crystal  symmetry  case  functional  result
ferroelectric LN  R3c  substitutional vanadium impurity at the Nb site  r²SCAN  Bader charge of the V atom in charge state +4 2.30 e; Bader charge of the V atom in charge state +3 2.31 e; Bader charge of the V atom in charge state +2 2.33 e; Bader charge of the V atom in charge state 0 2.35 e; Bader charge of the V atom in charge state -1 2.21 e; Bader charge of the V atom in charge state -2 2.00 e
ordered In₀.₁₂₅Al₀.₈₇₅N  Cm  substitutional vanadium impurity at the Al site, chemically ordered alloy, 4b site, 4 N neighbors, mean bond length 1.90 Å  r²SCAN  Bader charge of the V atom in charge state +2 2.03 e; Bader charge of the V atom in charge state +1 1.89 e; Bader charge of the V atom in charge state 0 1.67 e; Bader charge of the V atom in charge state -1 1.35 e